First-principles data

Within DFT-LDA, SbNbTe$_{4}$ (space group P$\bar{6}$m2) is found to have an electronic density of states near the Fermi level (within about 0.2 eV) of 0.894 states/eV per atom.